Computed values

Compound	Space group	Case	Theory	Remark	Result
amorphous In-Ga-Zn oxide (In:Ga:Zn = 1:1:4)	-	O atom (bonded to 1 Ga and 2 Zn; to 1 In, 1 Ga and 2 Zn without the defect; 2.91 Å from the defect) at interstitial H (charge -1; as H on metal; nearest metals In at 1.8 Å, In at 2.0 Å, Zn at 3.0 Å, Zn at 3.0 Å and Zn at 3.2 Å)	DFT-r2SCAN	such values missed their lab check; a learned potential made the glass; usually not the lowest form at this charge; includes a lasting rearrangement of the glass	¹⁷O C_Q 3.48 MHz; EFG asymmetry parameter η 0.30
polar orthorhombic hafnium(IV) oxide	Pca2₁, #29	B replacing O (B_O), 4a site, nearest neighbours 3 Hf + 1 O, d_avg = 2.21 Å	DD-RSH-CAM	a charge may not be stable	(0/-) charge transition level above the VBM 4.95 eV; (0/-) charge transition level below the CBM 2.15 eV
gas-phase ion-pair formation e⁻ + SiMe3(OPh) → SiMe3⁺ + OPh⁻ + e⁻	-	-	ωB97M-V//ωB97X-D3(BJ)	not checked against measurements	0 K thermochemical threshold energy 8.26 eV
monolayer GaS supported on a monolayer of polar α-phase In₂Se₃	-	2×2 on √3×√3 cells, rotated by 30°, the polar layer strained to fit, as the polar layer's dipole switches from away from GaS to toward it	HSE06 on r2SCAN+rVV10 geometries	not checked against measurements	Δ[E_CBM(GaS) − E_CBM(polar layer)] -1.289 eV; change in the average electrostatic potential at the GaS atoms relative to that at the polar-layer atoms 1.300 V
sinoite (disilicon dinitride oxide)	-	Zn replacing Si (Zn_Si), spin-polarized, total moment 3 μB at charge state +1 and 2 μB at charge state 0, not the lowest-energy structure but a metastable one at charge state 0	DFT-HSE06	the spin is unsure	mass-weighted atomic displacement between the relaxed +1 and 0 charge states 1.22 amu^½ Å; peak atomic displacement for the +1/0 charge-state pair 0.13 Å
MIM structure with a monoclinic HfO₂(010) dielectric, TiN(001) electrodes and 3.7 × 10¹⁴ cm⁻² of excess O	-	Hf atom (bonded to 5 O at 1.99 to 2.19 Å and 1 F at 2.02 Å; bonded to the added F; 3.6 Å into the monoclinic HfO2(010) from the electrode's outer plane) at interstitial F (2.6 Å into the monoclinic HfO2(010) from the electrode's outer plane) in a stack	PBEsol ΔSCF on r2SCAN geometries	atoms' shifts narrowly missed their lab check; one small model of the interface; includes a wider rearrangement of the stack; the frozen core made Hf's shifts 21% too large in test molecules	defect-induced shift in the Hf 4f binding energy of the same atom -0.14 eV; initial-state Hf 4f binding energy shift relative to the same atom in the defect-free structure -0.35 eV; final-state contribution to the Hf 4f core-level shift relative to the same atom without the defect 0.21 eV
low-density amorphous InGaZnO₄ (4.75 g/cm³)	-	O atom (bonded to 1 In, 1 Ga and 1 Zn; to 1 In and 2 Ga without the defect; 3.78 Å from the defect) at interstitial H (charge -1; as a hydroxyl; nearest metals Zn at 2.3 Å, Ga at 2.3 Å, In at 2.6 Å, In at 2.8 Å and In at 2.8 Å)	DFT-r2SCAN	not checked against measurements; a learned potential made the glass; it may ionize in a larger cell; metals trap two of the electrons, and in HSE06 such forms are almost never as stable as charge +1; includes a lasting rearrangement of the glass; without the cell's charged background, about 0.2 eV higher per unit of positive charge; with the core hole its sign may differ	initial-state ΔBE(O 1s) vs. the O mean in the defect-free film -0.11 eV; initial-state O 1s core-level binding energy shift relative to the same atom in the defect-free structure -0.32 eV
the aqueous cleavage of the Si-O bond of Si(OH)-O at a corner of the prism Si6O9, on the edge between its two triangles, whose other corners bear H (a cluster model of SiO2) by HF	-	3 further explicit waters, etchant at 1 mol/L, associative path	ωB97M-V/SMD//B3LYP-D4	this method missed its lab check	E_elec(RC) rel. to isolated reactants -30.4 kJ mol⁻¹; electronic energy of transition state 1 (silicon–fluorine bond formation) referenced to the infinitely separated reactants -8.6 kJ mol⁻¹; electronic energy of INT1 (adduct) relative to the isolated reactants -28.1 kJ mol⁻¹; ΔE(TS2, 2 H transfers) relative to separated reactants 0.4 kJ mol⁻¹; ΔE_elec of INT2 (adduct) vs. separated reactants -0.1 kJ mol⁻¹; third-step (Si–O bond scission) transition-state electronic energy relative to the reactants at infinite separation 0.1 kJ mol⁻¹
gas-phase reaction [ZnMe(OMe)]2 → 2 ZnMe(OMe)	-	-	r2SCAN-D4//PBE0-D3(BJ)	not checked against measurements	dissociation enthalpy at 298 K 151.5 kJ mol⁻¹
amorphous Ga-Zn oxide (Ga:Zn = 1:1)	-	Zn atom (bonded to 4 O; to 5 O without the defect; 3.27 Å from the defect) at interstitial H (charge +1; as a hydroxyl; nearest metals Ga at 2.4 Å, Ga at 2.6 Å, Zn at 2.6 Å, Zn at 2.6 Å and Zn at 2.6 Å)	DFT-r2SCAN	not checked against measurements; a learned potential made the glass; includes a lasting rearrangement of the glass; without the cell's charged background, about 0.2 eV higher per unit of positive charge; with the core hole its sign may differ	initial-state ΔBE(Zn 1s) vs. the Zn mean in the defect-free film 0.59 eV; initial-state Zn 1s core-level binding energy shift relative to the same atom in the defect-free structure -0.02 eV
amorphous Ta₄N₅ with one Ta atom replaced by Na	-	site average	DFT-r2SCAN	not checked against measurements; a learned potential made the glass; only 1 site gave a value; sites were chosen for an easy hop of the host's atom	energy gained on bringing a Ta vacancy from far away to a neighbouring site -0.71 eV; jump barrier into an adjacent tantalum vacancy 0.96 eV; Ea(vacancy hop) − Ea(Ta self-hop), from barrier difference minus vacancy binding 0.29 eV
amorphous In-Ga-Zn oxide (In:Ga:Zn = 1:4:1)	-	O atom (neighbours Ga at 1.82 Å (which has 4 O), Ga at 1.85 Å (4 O), Zn at 1.90 Å (3 O); 2.76 Å from the defect) at an O vacancy holding two H (charge +1; as H2; the missing O was bonded to 1 In and 2 Ga; nearest metals Ga at 2.1 Å, In at 2.5 Å, Ga at 2.6 Å, Ga at 2.9 Å and Ga at 3.4 Å)	DFT-r2SCAN	not checked against measurements; a learned potential made the glass; this form is never the stable one in HSE06	isotropic hyperfine interaction constant of the ¹⁷O nucleus -30.1 MHz; smallest-magnitude principal component of the oxygen-17 hyperfine interaction -20.7 MHz; principal ¹⁷O HFCC (middle in magnitude) -20.9 MHz; principal ¹⁷O HFCC (largest in magnitude) -48.7 MHz
atomic O on CH₂CHCH₂-precovered Mo(110) (1.8 CH₂CHCH₂/nm²)	-	slab cell with a surface area of 1.12 nm²	r2SCAN+rVV10//rev-vdW-DF2	the same calculation in rev-vdW-DF2 missed its lab check on clean surfaces	E_f (vs. H₂O(g), H₂(g)) -2.08 eV; adsorption energy relative to that on the clean surface (positive = destabilized) -0.16 eV
InP	F-43m	intrinsic stacking fault on (111), under 3% compressive strain along the plane's normal, counting the work against that constant stress	PBEsol on r2SCAN geometries	not checked against measurements	fault energy per unit area 27.3 mJ/m²
Si(111) with every top Si atom bearing a single F	-	etch step (*Si)3Si• + CH3F(g) → (*Si)3SiF + CH3(g) (the dangling bond taking F from CH3F), 1.15 nm² slab cell	HSE06-D3(BJ)//r2SCAN+rVV10 with a CCSD(T) cluster correction	not checked against measurements	reactant adsorption energy before reaction (negative means binding) -0.22 eV; reaction energy from the separated reactants to the separated products -0.88 eV; ΔE from separated reactants to adsorbed products, prior to desorption -0.97 eV; energy of the desorbed gaseous product relative to its adsorbed state 0.10 eV
beta-gallium sesquioxide	C2/m, #12	O interstitial paired with an O interstitial (Oᵢ–Oᵢ), charge +1, spin 1/2, about C1 symmetry, nucleus: O with 1 O at 1.31 Å and 1 Ga at 2.02 Å, part of the defect and with the most spin	DFT-HSE06	this charge is never the stable one	local p-channel spin population (PAW-sphere projection) 0.450 electrons